Formula  Case  Theory  Remark  Result
the reaction NH3* → NH2* + H* on Mo(321) precovered with 14.4 NH per nm²  1.11 nm² cell  r2SCAN+rVV10//rev-vdW-DF2  not checked against measurements; the search may have missed a lower arrangement of the layer  reaction energy (each species adsorbed separately) -1.51 eV
amorphous Al2O3 on amorphous InGaZn4O7  added O atom (bonded to 2 Al at 1.80 to 1.86 Å and 1 Ga at 2.02 Å; 0.6 Å into the amorphous Al2O3 from the interface) at interstitial O (charge -2; 0.6 Å into the amorphous Al2O3 from the interface) in a stack  PBEsol ΔSCF on HSE06 geometries  atoms' shifts narrowly missed their lab check; one small model of the interface; includes a wider rearrangement of the stack  core-level O 1s binding-energy shift (relative to the mean line inside the amorphous Al2O3 without the defect) -1.53 eV; initial-state part of the O 1s shift (relative to the mean line inside the amorphous Al2O3 without the defect) -1.05 eV; final-state (screening) part of the O 1s shift (relative to the mean line inside the amorphous Al2O3 without the defect) -0.48 eV
amorphous In-Ga-Zn oxide (In:Ga:Zn = 4:1:1)  In atom (with a share of the trapped electrons; neighbours O at 2.16, 2.18, 2.30 and 2.50 Å; nearest metal Ga at 2.78 Å; 3.07 Å from the defect) at an O vacancy holding one H (charge -1; as H on metal; the missing O was bonded to 3 In; nearest metals In at 2.0 Å, In at 2.1 Å, In at 2.3 Å, In at 3.1 Å and In at 3.3 Å)  HSE06 on r2SCAN geometries  such values missed their lab check, which had only other elements; a learned potential made the glass; metals trap two of the electrons, and in HSE06 such forms are almost never as stable as charge +1; includes a lasting rearrangement of the glass  quadrupole coupling C_Q of ¹¹⁵In -306 MHz; field-gradient asymmetry η 0.36
amorphous In-Ga oxide (In:Ga = 1:2)  O atom (bonded to 2 In and 2 Ga; 3.10 Å from the defect) at an O vacancy holding one H (charge +1; as H on metal; the missing O was bonded to 2 In and 1 Ga; nearest metals Ga at 1.9 Å, In at 2.7 Å, Ga at 3.0 Å, Ga at 3.2 Å and In at 3.2 Å)  HSE06 on r2SCAN geometries  such values missed their lab check; a learned potential made the glass  quadrupole coupling C_Q of ¹⁷O 3.15 MHz
orthorhombic antipolar HfO2 (space group No. 61, Pbca) containing titanium on 12.5% of its cation sites  in-plane cell vectors of the polar phase's (111) plane scaled by -2% biaxial strain, own orientation of lowest energy, one special quasi-random Hf28Ti4O64 cell  r2SCAN meta-GGA  not checked against measurements  calculated band gap (counting any defect levels) 3.40 eV
slab model of the orthorhombic Pca21 Hf0.5Zr0.5O2 (011) surface (free-standing, 8 cation layers)  polarization along the c axis, alternating Hf/Zr layers, coverage of 3 HCl per 37 Å² on each surface  r2SCAN+rVV10  not checked against measurements; it may have no barrier to the lower form; only metastable  change from the bulk in the spacing between cation layers 3 and 4 (counted from the polarization's positive face) -0.2 %; change from the bulk in the spacing between cation layers 4 and 5 (counted from the polarization's positive face) 0.4 %; change from the bulk in the spacing between cation layers 5 and 6 (counted from the polarization's positive face) 2.1 %; change from the bulk in the spacing between cation layers 6 and 7 (counted from the polarization's positive face) 3.0 %
bare Ir(111) surface  band of the symmetric Pt-C stretch of CH3 bonded to Pt (one mode per cell) at the reacting site after the step Pt(MeCp)Me3 → C9H15Pt* + H* (Pt(MeCp)Me3 dissociates at a C-H bond of the ring's methyl), in-plane cell area of 1.0 nm²  rev-vdW-DF2  such values missed their lab check in r2SCAN+rVV10; the product may have lower forms  harmonic wavenumber 546 cm-1
pristine Cu(111)  N atom (bonded to 2 C and Zr; N-C 1.44 to 1.45 Å, N-Zr 2.05 Å) of intact adsorbed Zr(NMe2)4, at a coverage of 0.67/nm²  PBEsol ΔSCF on r2SCAN+rVV10 geometries  its lab check passed, but had no case like this  core-level N 1s binding energy (from the Fermi level, calibrated to one measured line) 398.05 eV